Computed values

* MoWNb [P3m1], (11-20) surface, 6.7 Å thin film: PBEsol average nearest-neighbor distance 2.681 Å, geometric slab thickness excluding atomic radii 4.544 Å, shortest interatomic distance d_min 2.651 Å
* ThRu2B2 [Fddd], (001) surface, 7.5 Å film: PET-MAD-S 1.6 (machine-learned potential) E_surf 2.3 J/m²
* Co2ThAs2 [P4/nmm], (1 0 0) surface, 6.2 Å thin film: MACE-MPA-0 (machine-learned potential) E_surf 1.2 J/m²
* GaAlIn2O6 [Cm]: PBE transverse acoustic velocity vT in polycrystalline form 3.255 km/s, Debye temperature ΘD from the average sound velocity 466.7 K
* baddeleyite-type NbNO [P21/c], (0 1 0) surface, 7.5 Å thin film: vdW-DF-cx CBM depth below vacuum 2.1 eV
* SnGe2SiO8 [P-1]: r2SCAN+D3(BJ) mh* (harmonic average over directions) 1.347 m_0, enthalpy of mixing ΔH_mix from the C2/m end members Ge3SiO8 and Sn3SiO8 30.27 meV per atom
* KI, (001) film, approx. thickness 10 Å, Cs instead of the outermost K: HSE06 calculated band gap Eg 4.5 eV
* 1T-HfSe2, sheet, 1 layer thick: PBE+D3(BJ) (remark: doubtful) mh* (harmonic average over directions) 0.176 m_0